intermetallic VPd$_8$In$_2$ (C2/m)
functional: r2SCAN meta-GGA
average volume per atom: 15.7 Å³ per atom

C$_{10}$H$_{12}$CoN$_2$O$_8$S$_2$ (C2/c)
functional: r2SCAN+rVV10
average volume per atom: 10.1 Å³ per atom

RbSeBr3 (P1)
functional: r2SCAN+rVV10
average volume per atom: 33.5 Å³ per atom

intermetallic CaY$_3$ (R$\bar{3}$m)
functional: r2SCAN meta-GGA
average volume per atom: 35.8 Å³ per atom